Simulation summary

With PBEsol, we obtain for TiCd2 (P6/mmm, hexagonal) an elastic constant C12 of 80.62 GPa, an elastic constant C13 of 46.20 GPa, an elastic constant C33 of 166.5 GPa, an elastic constant C44 of 40.08 GPa, a maximum atom-resolved spin moment of 0.107 μ_B and an unscreened plasma energy averaged over polarisation directions of 3.759 eV.

With PBEsol, we obtain for FeCd2Ag (P4/mmm, tetragonal) an elastic constant C12 of 46.23 GPa, an elastic constant C13 of 96.50 GPa, an elastic constant C33 of 127.3 GPa, an elastic constant C44 of 56.43 GPa, a maximum atom-resolved spin moment of 2.584 μ_B and a Hill-averaged Poisson ratio of 0.366.

Calculations on CoZn (Pm-3m, cubic) with optPBE-vdW yield an elastic constant C12 of 141.7 GPa, an elastic constant C44 of 117.3 GPa and a Hill-averaged Poisson ratio of 0.339.

With PBEsol, we obtain for full-Heusler FeCo2Sn an elastic constant C12 of 162.0 GPa, an elastic constant C44 of 87.13 GPa, a maximum atom-resolved spin moment of 2.907 μ_B, a Hill-averaged Poisson ratio of 0.363, a polycrystalline P-wave velocity of 5.162 km/s and a polycrystalline transverse sound velocity of 2.393 km/s.

With rVV10, we obtain for L12 Ni3Pd an elastic constant C12 of 147.5 GPa, an elastic constant C44 of 106.8 GPa, a maximum atom-resolved spin moment of 0.733 μ_B, a Hill-averaged Poisson ratio of 0.308, a polycrystalline P-wave velocity of 5.513 km/s and a polycrystalline transverse sound velocity of 2.902 km/s.

Calculations on ScPt2Ni (P4/mmm, tetragonal) with PBEsol yield an elastic constant C12 of 166.8 GPa, an elastic constant C13 of 155.5 GPa, an elastic constant C33 of 293.0 GPa, an elastic constant C44 of 116.4 GPa, a maximum atom-resolved spin moment of 0.358 μ_B and a Hill-averaged Poisson ratio of 0.292.

With PBEsol, we obtain for Co3Rh (Pm-3m, cubic) an elastic constant C12 of 184.2 GPa, an elastic constant C44 of 163.4 GPa, a maximum atom-resolved spin moment of 1.678 μ_B, a Hill-averaged Poisson ratio of 0.288, a polycrystalline P-wave velocity of 6.055 km/s and a polycrystalline transverse sound velocity of 3.303 km/s.

Calculations on Re2CoZn (P4mm, tetragonal) with PBEsol yield an elastic constant C12 of 207.9 GPa, an elastic constant C13 of 225.3 GPa, an elastic constant C33 of 291.0 GPa, an elastic constant C44 of 129.1 GPa, a maximum atom-resolved spin moment of 0.665 μ_B and a Hill-averaged Poisson ratio of 0.341.

Calculations on ScNiCoIn (F-43m, cubic) with PBEsol yield an elastic constant C12 of 110.0 GPa, an elastic constant C44 of 85.96 GPa, a maximum atom-resolved spin moment of 0.728 μ_B, a Hill-averaged Poisson ratio of 0.303, a polycrystalline P-wave velocity of 5.236 km/s and a polycrystalline transverse sound velocity of 2.784 km/s.

With PBEsol, we obtain for Co2MnAl (P4/mmm, tetragonal) an elastic constant C12 of 76.14 GPa, an elastic constant C13 of 164.0 GPa, an elastic constant C33 of 308.7 GPa, an elastic constant C44 of 168.5 GPa, a maximum atom-resolved spin moment of 2.692 μ_B and a Hill-averaged Poisson ratio of 0.266.

With PBEsol, we obtain for TaZrCrRu (P4mm) an elastic constant C12 of 133.8 GPa, an elastic constant C13 of 128.6 GPa, an elastic constant C33 of 359.2 GPa, an elastic constant C44 of 68.28 GPa, a maximum atom-resolved spin moment of 0.574 μ_B and a Hill-averaged Poisson ratio of 0.317.

With PBEsol, we obtain for FeMnNi (I4mm) (remark: doubtful) an elastic constant C12 of 41.16 GPa, an elastic constant C13 of 156.6 GPa, an elastic constant C33 of 332.6 GPa, an elastic constant C44 of 177.8 GPa, a maximum atom-resolved spin moment of 1.697 μ_B and a Hill-averaged Poisson ratio of 0.254.

Calculations on CrAu3 (Pm-3m) with vdW-DF2 yield an elastic constant C12 of 79.49 GPa, an elastic constant C44 of 28.75 GPa, a maximum atom-resolved spin moment of 4.272 μ_B, a Hill-averaged Poisson ratio of 0.384, a polycrystalline P-wave velocity of 2.995 km/s and a polycrystalline transverse sound velocity of 1.299 km/s.